Calculated properties

When ZrB2 (P6/mmm) (structure type AlB2, shear plane (11-20), shear direction [0001], other σij = 0) is calculated with DFT-PBEsol (remark: not checked against measurements; in r2SCAN an instability sets in before the peak), the critical engineering shear strain at the stress peak is 29.7 %.

When C (P63/mmc) (graphitic phase, sheared on the (0001) plane in the [1-100] direction, remaining stresses zero) is calculated with r2SCAN+rVV10 (remark: not checked against measurements; so low a stress is rough, and there may be a later peak; the crystal gives way abruptly), the critical engineering shear strain at the stress peak is 6.6 %.

When SiO2 (P3121) (α-quartz structure, in shear on (01-11) along [2-1-10], other stresses relaxed) is calculated with RPBE (remark: not checked against measurements; the indices depend on the axes' setting, which may be turned 180° about c from the usual one), the critical engineering shear strain at the stress peak is 30.3 %.

When AlN (P63mc) (wurtzite structure, in shear on (10-11) along [-12-10], other stresses relaxed) is calculated with DFT-PBEsol (remark: not checked against measurements), the critical engineering shear strain at the stress peak is 23.6 %.

When SiC (F-43m) (under (111)[11-2] shear, all other stress components relaxed) is calculated with RPBE (remark: not checked against measurements; another distortion may set in much earlier), the critical engineering shear strain at the stress peak is 45.5 %.

We ran RPBE on Fe (Im-3m) (under (110)[1-10] shear, all other stress components relaxed) (remark: not checked against measurements; functionals differ widely for this metal) and found that its critical engineering shear strain at the stress peak is 15.8 %.

When AlRu (Pm-3m) (under (110)[001] shear, all other stress components relaxed) is calculated with DFT-r2SCAN (remark: not checked against measurements; run without spin, though a magnetic state lies lower at the highest stress; in r2SCAN an instability sets in before the peak), the critical engineering shear strain at the stress peak is 24.5 %.

We ran DFT-r2SCAN on Ru (P63/mmc) (under (10-10)[0001] shear, all other stress components relaxed) (remark: not checked against measurements) and found that its critical engineering shear strain at the stress peak is 14 %.

We ran DFT-PBEsol on CoSi2 (Fm-3m) (fluorite phase, (001)[110] shear deformation with the remaining strain components free to relax) (remark: not checked against measurements; in r2SCAN an instability sets in before the peak) and found that its critical engineering shear strain at the stress peak is 35 %.

We ran RPBE on Cu (Fm-3m) (in shear on (110) along [1-10], other stresses relaxed) (remark: not checked against measurements) and found that its critical engineering shear strain at the stress peak is 14 %.

When BN (F-43m) (under (111)[-1-12] shear, all other stress components relaxed) is calculated with DFT-r2SCAN (remark: not checked against measurements), the critical engineering shear strain at the stress peak is 24.5 %.

When W (Im-3m) (in shear on (112) along [11-1], other stresses relaxed) is calculated with DFT-r2SCAN (remark: not checked against measurements; in r2SCAN an instability sets in before the peak), the critical engineering shear strain at the stress peak is 38.5 %.

When Ti (P63/mmc) (in shear on (0001) along [1-100], other stresses relaxed) is calculated with DFT-r2SCAN (remark: not checked against measurements; in r2SCAN the structure is unstable, or nearly so, even before it's strained; sensitive to the electronic smearing; earlier instabilities weren't tested), the critical engineering shear strain at the stress peak is 19.2 %.

We ran DFT-r2SCAN on Si (Fd-3m) (under (001)[100] shear, all other stress components relaxed) (remark: not checked against measurements; in r2SCAN an instability sets in before the peak) and found that its critical engineering shear strain at the stress peak is 25.6 %.

We ran RPBE on WSi2 (I4/mmm) (C11b structure, (013)[100] shear, all other stress components relaxed) (remark: not checked against measurements) and found that its critical engineering shear strain at the stress peak is 18.8 %.

We ran DFT-PBEsol on Ta (Im-3m) (in shear on (110) along [1-11], other stresses relaxed) (remark: not checked against measurements) and found that its critical engineering shear strain at the stress peak is 21 %.

We ran DFT-r2SCAN on NiSi (Pnma) (MnP structure with b < a < c, sheared on the (100) plane in the [010] direction, remaining stresses relaxed to zero) (remark: not checked against measurements; not well converged with the k-mesh, so an early peak may not be real) and found that its critical engineering shear strain at the stress peak is 10.9 %.

We ran DFT-PBEsol on GaAs (F-43m) (in shear on (001) along [100], other stresses relaxed) (remark: not checked against measurements) and found that its critical engineering shear strain at the stress peak is 26.4 %.

When TiSrO3 (Pm-3m) (cubic perovskite phase, pure shear stress on the (110) plane in the [001] direction) is calculated with RPBE (remark: not checked against measurements; in r2SCAN the structure is unstable, or nearly so, even before it's strained; another distortion may set in much earlier; earlier instabilities weren't tested), the critical engineering shear strain at the stress peak is 42 %.

When Mo (Im-3m) (under (112)[11-1] shear, all other stress components relaxed) is calculated with DFT-PBEsol (remark: not checked against measurements; in r2SCAN an instability sets in before the peak), the critical engineering shear strain at the stress peak is 35 %.

We ran DFT-r2SCAN on ZrN (Fm-3m) (under (111)[11-2] shear, all other stress components relaxed) (remark: not checked against measurements; in r2SCAN an instability sets in before the peak) and found that its critical engineering shear strain at the stress peak is 45.5 %.

When Al2Pt (Fm-3m) (fluorite phase, (001)[100] shear deformation with the remaining strain components free to relax) is calculated with DFT-PBEsol (remark: not checked against measurements; in r2SCAN an instability sets in before the peak), the critical engineering shear strain at the stress peak is 9.6 %.

We ran DFT-r2SCAN on Si3N4 (P63/m) (β-Si3N4 type, pure shear stress on the (01-10) plane in the [2-1-10] direction) (remark: not checked against measurements; the crystal gives way abruptly) and found that its critical engineering shear strain at the stress peak is 20.1 %.

We ran DFT-r2SCAN on Au (Fm-3m) (in shear on (110) along [001], other stresses relaxed) (remark: not checked against measurements; in r2SCAN an instability sets in before the peak) and found that its critical engineering shear strain at the stress peak is 14 %.